## amorphous SiO2 with 4.1 OH per nm², C atom (in C3H9Si; bonded to 3 H and Si; one of 3 alike) of the adsorbed product of the step O-H* + SiMe3Cl → O-SiMe3* + HCl, coverage 0.69 per nm²
HSE06 ΔSCF on r2SCAN+rVV10 geometries results
remark: not checked against measurements; one small patch, and a learned potential made the glass; the surface is metastable, as it has a lower form; the product may have lower forms
shift of the carbon 1s binding energy from that of carbon bonded to 3 H and one Si in trimethylsilyl chloride vapour: -0.37 eV

## B2 RuAl (Pm-3m, no. 221), Ni-on-Ru substitution
RPBE results
remark: not checked against measurements
trace of the relaxation volume tensor: -2.4 Å3
slope of the defect formation energy versus biaxial strain in the (001) plane (tensile positive): 31 meV/%
formation energy change per unit tensile strain under [100] uniaxial stress: 11 meV/%

## CH2CHCHCHCHCH* on Cu(111)
rev-vdW-DF2 results
shortest interfacial C–Cu bond, adsorbate C to surface Cu: 1.98 Å
longest C-C bond length in the adsorbate: 1.45 Å

## dissociation of adsorbed CH2CHCHCH2 into adsorbed CH2CHCHCH and H on Ru(10-15)
rev-vdW-DF2 results
C-H separation at the saddle point for the dissociating bond: 1.61 Å
abs(ν_imag) at the TS, rigid slab: 838 cm-1
Bader charge on the adsorbate in the transition state (net): -0.48 e
change in forward activation energy on including zero-point energy: -0.14 eV

## first transition state in the aqueous cleavage of the Zr-N bond of ZrF3-NHZr(OH)3 (a cluster model of the oxidised surface of a nitride of Zr) by HF with H3O⁺, 3 further explicit waters, etchant at 1 mol/L, its parts already together, a path on which the metal first binds the new group; at this point: Zr-F forms
ωB97M-V/SMD//B3LYP-D4 results
bond order (Wiberg) of the Zr–N linkage to the departing fragment: 0.48
intrinsic atomic orbital partial charge on the central zirconium atom: 1.90 e
IAO atomic charge on the departing N atom: -0.96 e
Wiberg bond order of the Zr–F bond being formed: 0.06

## the reaction Ir(cod)(Cp)* + H* → Ir(cod)* + CpH* on Ir(211), cod: 1,5-cyclooctadiene
harmonic transition-state theory on rev-vdW-DF2 results
remark: this method missed its lab check on barriers; the path may rise further; only an estimate, as no saddle converged
log10 k_fwd (s⁻¹ per site, unit coverages) at 200 °C: 1.2
log10 k_fwd (s⁻¹ per site, unit coverages) at 300 °C: 3.2
log10 k_fwd (s⁻¹ per site, unit coverages) at 400 °C: 4.6
log10 of the reverse rate constant in s⁻¹ at 300 °C, per site at unit coverages: -25.7

## gas-phase reaction GeCl3(hfac) → GeCl3 + hfac, hfac: hexafluoroacetylacetonato
r2SCAN-D4//PBE0-D3(BJ) results
remark: not checked against measurements
ΔH_diss(298 K) of the bond: 265.5 kJ mol⁻¹

## orthorhombic HfZrO4 (Cmmm, no. 65), Zn-on-Zr substitution
DD-RSH-CAM results
nearest-neighbour Zn–O distance, charge state -2: 2.14 Å
displacement of Zn from the lattice site in charge state -2: 0.02 Å

## gaseous GaMe3(SMe2), name: (dimethyl sulfide)trimethylgallium
B2GP-PLYP-D3(BJ)//ωB97X-D3(BJ) results
remark: not checked against measurements
vertical ionization potential: 8.77 eV
AIE: 7.69 eV
adiabatic EA (anion relaxes to weakly associated fragments): 0.14 eV

## loss of one H atom from adsorbed SiH4 to the Mo(110) surface, leaving SiH3* and H*, at an oxygen precoverage of 10.7 atoms per nm², cell cross-section 1.12 nm^2
RPBE//rev-vdW-DF2 results
remark: the layer has a lower arrangement that the search missed; any barrier to entering the layer is left out
transition-state energy referenced to the vapour-phase reactant: 0.59 eV

## interstitial C near the interface of SiO2 on the polar faces of 4H-SiC, 0.9 Å into the amorphous SiO2 from interface 1, the Si face, (0001), of 4H-SiC against SiO2, bonded to 1 C + 1 O + 1 Si at charge +2, bonded to 1 C + 2 Si at charge -2
r2SCAN results
remark: one site in one model; one charge is only metastable; the defect moves or rebonds away from this site; the same calculation in HSE06 missed its lab check
E_t − E_v (-1/-2), 4H-SiC: 2.73 eV

## HfO2 on InGaZnO4 (both amorphous), Hf atom (bonded to 6 O at 1.98 to 2.43 Å and 1 F at 2.29 Å; bonded to the added F; 2.2 Å into the amorphous HfO2 from the interface) at an O vacancy with added 2 F (charge 0; 0.8 Å into the amorphous HfO2 from the interface) in a stack
r2SCAN ΔSCF on HSE06 geometries results
remark: atoms' shifts narrowly missed their lab check; one small model of the interface; includes a wider rearrangement of the stack; atoms move off their sites; the frozen core made Hf's shifts 21% too large in test molecules
core-level shift (CLS) of Hf 4f from its mean binding energy inside the pristine (defect-free) amorphous HfO2: -0.14 eV

## B–O bond scission via acidic hydrolysis with H3O⁺(aq) in the B(OH)2–OSi(OH)3 cluster model of borosilicate glass, plus 3 explicit H2O, etchant conc. 1 M, proceeding associatively
PBE0-D3(BJ)/SMD//B3LYP-D4 results
remark: this method missed its lab check; probably too high, as the hydronium must stay beside the bond
free energy of the pre-reaction complex with respect to the isolated reactants at 25 °C: 25.9 kJ mol⁻¹
Gibbs free energy change at 25 °C from the separated reactants to transition state 1 (B-O bond-forming step): 55.5 kJ mol⁻¹
G_rel of the 1st intermediate (adduct, T = 25 °C, referenced to separated reactants): 48.9 kJ mol⁻¹
Gibbs free energy of the second intermediate (adduct) relative to the separated reactants at 25 °C: 60.9 kJ mol⁻¹
G_rel of the 3rd TS (B–O bond scission with H transfer, T = 25 °C, zero at isolated reactants): 73.6 kJ mol⁻¹
ΔG(separated reactants → product complex) at 25 °C: 29.6 kJ mol⁻¹

## bare W(110), reaction HfCp2Cl2 → C10H9Cl2Hf* + H* (by C-H scission; HfCp2Cl2 = dichlorobis(cyclopentadienyl)hafnium) at a full inhibitor layer of aniline (bound by aniline → C6H6N* + ½ H2; 2.0 per nm²), 1.48 nm² cell, gas at 10 Pa
transition-state theory on rev-vdW-DF2//r2SCAN+rVV10 results
remark: not checked against measurements; assumes that the H is carried off; with estimated vibrations
log10 of the net rate per site in s⁻¹ at 150 °C, for this reaction in the absence of competing ones: 2.8
log10 of the net rate per site in s⁻¹ at 250 °C, for this reaction in the absence of competing ones: 1.9
log10 of the net rate per site in s⁻¹ at 350 °C, for this reaction in the absence of competing ones: 1.4

## one Cs atom on free-standing monolayer graphene with a single-hexagon pore of six missing atoms
HSE06+rVV10 on r2SCAN+rVV10 geometries results
remark: not checked against measurements; leaving the opening costs more
penetration barrier through the sheet from the landing site: 0.44 eV

## wurtzite AlN(0001) film sandwiched between two Pt(111) electrodes under short-circuit boundary conditions, 10-cation-plane slab, fcc Pt epitaxially strained to the slab, atomically abrupt contacts, no domain walls
HSE06 band edges on the r2SCAN+rVV10 line-up results
remark: this method missed its lab check; an electrode reconstructed
electron Schottky barrier height with polarization pointing away from the interface: 3.57 eV
electron Schottky barrier height with polarization pointing toward the interface: 3.61 eV
hole injection barrier at the electrode from which the polarization points away: 2.11 eV
hole barrier Φ_h at the interface with positive bound polarization charge: 2.07 eV

## Al–Ti co-doped polar o-phase Hf0.5Zr0.5O2 (Pca2_1) with Al on 12.5% and Ti on 6.25% of cation sites, compensated by vacancies on 3.12% of O sites, no applied stress, random alloy modelled by one Hf13Zr13Al4Ti2O62 SQS, single-domain, axis convention: 1 the longest axis, 3 parallel to P on the fluorite-referenced branch
r2SCAN+rVV10 results
remark: not checked against measurements; a more distorted form of the stress-free polar phase is lower; uncertain, as one strain is very soft
d33: -5.6 pm/V
d31: -6.8 pm/V
d32: 0.0 pm/V
d15: -10.6 pm/V
d24: 4.0 pm/V

## single F-for-Al substitution 2.1 Å under the mixed Al–Co termination of CoAl(110), F moves off-site on relaxation
rev-vdW-DF2 results
remark: this method missed its lab check on pure metals; magnetic, but relaxed without spin
F-for-Al substitutional energy with μ(F) = E(HF, gas) − ½E(H2, gas) and μ(Al) = E(solid Al) per atom: 4.76 eV
segregation energy E_seg with respect to the same type of site at a depth of 4.1 Å (negative if this site is favoured): -0.52 eV

## ZnCl2 on hydroxylated wz-ZnO(0001) with 5.6 nm⁻² bridging OH, coverage 0.92 × 10¹⁴ cm⁻², molecular state
r2SCAN+rVV10 results
remark: the slab has an unscreened polarization field; a bond of the surface opens
energy cost of deforming the surface to its adsorbed geometry: 1.68 eV
E(adsorbate in adsorbed geometry) − E(relaxed free adsorbate): 1.58 eV
adsorbate-surface interaction energy E_int at the adsorbed geometry: -6.08 eV
nonlocal vdW term of the adsorption energy: -0.23 eV
change in zero-point vibrational energy on adsorption: 0.02 eV
highest harmonic wavenumber of the adsorbate: 375 cm-1

## Ti(CH3CH(CH3)O)3(NH3) adsorbed on N/Ti-terminated TiN(100)
rev-vdW-DF2 results
net QTAIM charge on the adsorbate: -0.28 e
work function change upon adsorption at one adsorbate per 1.34 nm²: -1.03 eV
highest harmonic vibrational frequency of the adsorbate: 3377 cm-1

## one In atom on free-standing monolayer graphene with a single C vacancy at 6% biaxial stretching, adsorption minimum, periodically repeated 71-atom sheet
r2SCAN+rVV10 results
vacuum level on the atom's side minus Fermi level: 4.65 eV

## Cl at the Al site in the (111)-oriented Al$_3$Sc/TiN coincidence-lattice interface with N-terminated TiN, 0.87 nm² of interface per solute atom, surface cell ratio 1:4, relative rotation 0°, residual TiN strain -3.4% / -3.4%
RPBE results
remark: the same calculation in r2SCAN missed its lab check; an idealized interface, with no sites tried inside the TiN; the fracture surfaces are metastable; the conductor would break within itself first
solute-induced change in the work of separation per solute atom in the Rice-Wang model, solute on the Al3Sc side after fracture (negative = embrittling): -2.37 eV

## gas-phase dissociative electron attachment e⁻ + WF5(NHMe) → WF4(NHMe)⁻ + F
r2SCAN-D4//ωB97X-D3(BJ) results
remark: not checked against measurements
thermochemical onset at 0 K: 3.65 eV

## HCHO* on Rh(211)
optB88-vdW//rev-vdW-DF2 results
remark: the same calculation in rev-vdW-DF2 missed its lab check on binding energies
free energy of adsorption with harmonic vibrational contributions at 200 °C and 10 Pa: -0.20 eV
free energy of adsorption with harmonic vibrational contributions at 300 °C and 10 Pa: 0.05 eV
free energy of adsorption with harmonic vibrational contributions at 400 °C and 10 Pa: 0.29 eV

## monoclinic ZrO2, Tc-on-Zr substitution, ground-state configuration in each charge state
DD-r2SCAN results
remark: not checked against measurements
relaxation volume in charge state -1 with the Fermi level at the valence band maximum: 1.9 Å3
defect relaxation volume in charge state -1 at E_F = E_CBM: 1.6 Å3

## amorphous In-Ga-Zn oxide (In:Ga:Zn = 1:2:1), O atom (bonded to 1 Ga and 2 Zn; 3.88 Å from the defect) at interstitial H (charge -1; as H on metal; nearest metals Zn at 1.5 Å, Ga at 2.1 Å, In at 3.3 Å, Zn at 3.4 Å and Ga at 3.5 Å)
LAK on r2SCAN geometries results
remark: such values missed their lab check; a learned potential made the glass; usually not the lowest form at this charge; includes a lasting rearrangement of the glass
¹⁷O quadrupolar coupling constant C_Q: 4.15 MHz

## LiSr2Ge3 (Fmmm), r2SCAN structure, axes a < b < c
r2SCAN + spin-orbit coupling results
Sharvin conductance per unit area through the (111) plane: 0.0850 ×10¹⁵ S/m²

## 4H-SiC, Ni-on-Si substitution, 4H polytype, charge 0, spin 1, on the hexagonal site of Si, about Cs symmetry, nucleus: C with 3 Si at 1.87 to 1.91 Å and 1 Ni at 1.95 Å, 1.95 Å from the atom with the most spin, mean of 2 alike
DD-PBE0 on HSE06 geometries results
¹³C Fermi contact term a: 4.87 MHz
axial component b of the carbon-13 hyperfine tensor (A∥ = a + 2b): -3.60 MHz
spin density integrated over the atom's Voronoi cell: 0.045 electrons

## diamond cubic Si (Fd-3m, no. 227), substitutional C complexed with a F interstitial, spin-1/2 center with charge 0, near-Cs symmetry
DD-PBE0 on HSE06 geometries results
remark: this charge is never the stable one; probably depends on the cell's size
net unpaired spin on all carbon atoms combined: 0.03 electrons
net unpaired spin on all fluorine atoms combined: 0.02 electrons
net unpaired spin on all silicon atoms combined: 0.95 electrons

## gas-phase reaction CoHF → Co + HF
transition-state theory on PBE0-D3(BJ) results
remark: not checked against measurements
log10 of the first-order rate coefficient at the high-pressure limit, in s⁻¹, at 200 °C: -9.8
log10 of the first-order rate coefficient at the high-pressure limit, in s⁻¹, at 300 °C: -5.7
log10 of the first-order rate coefficient at the high-pressure limit, in s⁻¹, at 400 °C: -2.8

## loss of one H atom from adsorbed AlH2(CH3O) to the surface, forming AlH(CH3O)* and H*, on Al-terminated Al3Ta(110)
harmonic transition-state theory on optB88-vdW//rev-vdW-DF2 results
remark: the same calculation in rev-vdW-DF2 missed its lab check on barriers
log₁₀ of the forward rate constant k_f (s⁻¹) at 200 °C: 6.4
log₁₀ of the forward rate constant k_f (s⁻¹) at 300 °C: 7.7
log₁₀ of the forward rate constant k_f (s⁻¹) at 400 °C: 8.7
log10 of the reactive sticking probability at 300 °C: 0.0

## gaseous Ru(PF3)2⁺, doublet, cation of: bis(trifluorophosphine)ruthenium
ωB97X-D3(BJ) results
zero-point energy: 0.620 eV